| compound | case | functional | remark | ¹¹⁵In nuclear quadrupole coupling constant (C_Q) [MHz] |
|---|---|---|---|---|
| non-crystalline InGaZnO₄ formed by cooling at 270 kelvin per picosecond | In atom (bonded to 5 O; to 6 O without the defect; 2.58 Å from the defect) at an O vacancy holding one H (charge -1; as H on metal; the missing O was bonded to 2 In and 1 Zn; nearest metals In at 1.9 Å, In at 2.0 Å, In at 2.6 Å, Ga at 3.2 Å and Ga at 3.3 Å) | HSE06 on r2SCAN geometries | such values missed their lab check, which had only other elements; a learned potential made the glass; metals trap two of the electrons, and in HSE06 such forms are almost never as stable as charge +1; includes a lasting rearrangement of the glass | 164 |